HgGa2S2Se2 (C2), +1.5% [100]/[010] shear strain
functional: DFT-PBEsol
theoretical band-gap energy: 1.2 eV

Rb2PbZnF6 (Fm-3m), at 5 gigapascals
functional: DFT (r2SCAN)
static ε_r: 11